{"formula": "RbPS3", "sg": "R3m", "xc": "hybrid DFT (HSE06)", "calculated lowest direct bandgap [eV]": 2.55}
{"formula": "BaLa2S4", "sg": "I-42d", "xc": "hybrid DFT (HSE06)", "calculated lowest direct bandgap [eV]": 3.05}